{"formula": "SiC(110) [F-43m]/chalcopyrite AgAlTe2(101), lattice match 2", "xc": "r2SCAN+rVV10", "separation work [J/m2]": 1.10, "shortest interatomic distance across the interface [Å]": 2.00, "interface dipole [eV]": -0.164}
{"formula": "monoclinic HfZrO4(10-2) [ferroelectric hafnia (210)]/monoclinic YTaO4(001)", "xc": "r2SCAN+rVV10", "separation work [J/m2]": 1.87, "shortest interatomic distance across the interface [Å]": 2.11, "interface dipole [eV]": 0.137}
{"formula": "cubic YIr2(100)/rhombohedral SnSb2Te4(0001)", "xc": "r2SCAN+rVV10", "shortest interatomic distance across the interface [Å]": 2.62, "interface dipole [eV]": -1.10}
{"formula": "hexagonal Zr(10-11)/hexagonal Sc5Ge3(10-10)", "xc": "r2SCAN+rVV10", "separation work [J/m2]": 3.03, "shortest interatomic distance across the interface [Å]": 2.75, "CPD [eV]": -0.633}
{"formula": "Cmcm CaAg(010) on Fm-3m Mg2Sn(111)", "xc": "r2SCAN+rVV10 with HSE06 band edges", "remark": "this method failed a lab check: a barrier's change between two metals on one substrate", "Schottky barrier to the conduction band [eV]": -0.0558, "Schottky barrier to the valence band [eV]": 0.0968}
{"formula": "tetragonal ZrS(001)/monoclinic Y2MoO6(100)", "xc": "r2SCAN+rVV10", "remark": "this method failed a lab check: work of separation", "separation work [J/m2]": 0.905}
{"formula": "F-43m ZnTe(110) on R-3m NaTmS2(10-14)", "xc": "r2SCAN+rVV10 with HSE06 band edges", "remark": "4f levels left out", "valence band offset Ev(ZnTe) − Ev(NaTmS2) [eV]": 1.02, "conduction band offset Ec(ZnTe) − Ec(NaTmS2) [eV]": -0.108}
{"formula": "hexagonal Hf5Al3N(10-10) on orthorhombic perovskite NaMgF3(010)", "xc": "r2SCAN+rVV10 with HSE06 band edges", "remark": "this method failed a lab check: a barrier's change between two metals on one substrate", "Schottky barrier to the conduction band [eV]": 2.62, "Schottky barrier to the valence band [eV]": 6.99}
{"formula": "Rh2Ge on AlGaSb2(001)", "xc": "r2SCAN", "γ_int [J/m2]": 0.0349}
{"formula": "P6/mmm TaB2(10-11) on F-43m CdSe(110)", "xc": "r2SCAN+rVV10", "remark": "this method failed a lab check: work of separation", "separation work [J/m2]": 0.890}
{"formula": "orthorhombic Pd3S(110) on marcasite-type OsSb2(110)", "xc": "r2SCAN+rVV10 with HSE06 band edges", "remark": "this method failed a lab check: a barrier's change between two metals on one substrate", "Schottky barrier to the conduction band [eV]": 0.0672, "Schottky barrier to the valence band [eV]": 0.818}
{"formula": "P63/mmc Zr(0001) on Pnma LaYO3(110), fit 4", "xc": "r2SCAN+rVV10 with HSE06 band edges", "remark": "this method failed a lab check: a barrier's change between two metals on one substrate", "Schottky barrier to the conduction band [eV]": 2.11, "Schottky barrier to the valence band [eV]": 4.25}
{"formula": "LaCuSb2", "sg": "P4/nmm, no. 129", "xc": "r2SCAN+rVV10", "shear modulus G [GPa]": 31, "elastic modulus [GPa]": 82}
{"formula": "face-centered cubic Al(100)/3R-CuCrO2(1-102)", "xc": "r2SCAN+rVV10", "shortest interatomic distance across the interface [Å]": 1.79, "interface dipole [eV]": 0.123}
{"formula": "cubic BaNbO3(100)/tetragonal Pb2ZrTiO6(110) [perovskite (100)]", "xc": "r2SCAN+rVV10", "shortest interatomic distance across the interface [Å]": 2.01, "interface dipole [eV]": -0.456}
{"formula": "Ni3Ru/a-Al2O3", "xc": "r2SCAN", "remark": "a learned potential made the glass; this method failed a lab check: effective work function on HfO₂", "Φm,eff [eV]": 4.50}